Simulation summary

Formula  Space group  Functional  Average volume per atom [Å³ per atom]
rhombohedral RbLaTl2I6  R3  WC  47.4